Calculated properties

Compound; Space group; System; Method; Remark; Distance from niobium to the closest atom in its first coordination shell [angstrom]; Maximum first-shell bond length around niobium [angstrom]
Nb2InO6; C2/m; -; r²SCAN; -; 1.852; 2.256
Hf2Nb3Te4; Cm; -; r²SCAN; -; 2.845; 3.068
TaNb10; C2/m; -; r²SCAN; -; 2.840; 2.876
Ca2NbN3; C2/c; -; r²SCAN; -; 1.875; 2.016
CuNbO3; P21/c; -; r²SCAN; doubtful: two programs disagree under PBEsol; 1.887; 2.184
ordered Nb3In0.5Ga0.5; Pm-3; +2.4% axial strain in the [111] direction; r²SCAN; doubtful: the cells may differ in a second way, such as a distortion that only some of them made, so their differences needn't come from the stated change; 2.550; 3.295
NbRu3O8; C2/m; -; r²SCAN; -; 1.984; 1.994
BaSrNb4O12; P2/m; -; r²SCAN; -; 1.869; 2.234
Ta8NbV5; Pm; -; r²SCAN; -; 2.726; 2.847
VNbO4; P21/m; -; PBEsol; -; 1.818; 2.074
Nb2NiPt; P2/m; -; r²SCAN; -; 2.620; 3.001
VNbCN; C2/m; -; r²SCAN; -; 2.095; 2.221